{"formula": "one Re adatom on unsupported monolayer graphene bearing a divacancy in the 555-777 configuration", "case": "adatom at its adsorption site, supercell with 70 sheet atoms", "xc": "r2SCAN+rVV10", "adatom-side work function [eV]": 4.29}
{"formula": "reaction H2* → 2 H* on Al/Cu-terminated η2-CuAl(001) (axes b < c < a)", "xc": "rev-vdW-DF2", "remark": "not checked against measurements", "reaction energy at infinite separation of the adsorbed species [eV]": -0.36}
{"formula": "Si dangling bond with three N back-bonds near the SiO2-on-Si3N4 interface", "case": "2.0 Å into the amorphous Si3N4 from interface 1, total charge +1, reaction: Si-H → bare Si + H on a nearby anion", "xc": "DFT-r2SCAN", "remark": "one path at one site in one model; only H's modes are counted; not checked against measurements", "zero-point vibrational energy (ZPVE) correction to the forward barrier height, with H [eV]": -0.113, "zero-point energy contribution to the forward reaction barrier for deuterium [eV]": -0.080, "ΔZPE‡_rev (H) [eV]": -0.158, "ΔZPE‡_rev (D) [eV]": -0.112, "zero-point energy correction to the reaction energy, with hydrogen [eV]": 0.046, "ZPE correction to ΔE_rxn with D in place of H [eV]": 0.032}
{"formula": "gaseous InMe2(nPr)", "case": "name: dimethyl(propyl)indium", "xc": "binary-encounter-Bethe (BEB) theory on G0W0 levels//ωB97X-D3(BJ)", "remark": "this method missed its lab check", "peak total electron-impact ionisation cross-section [Å²]": 20.6}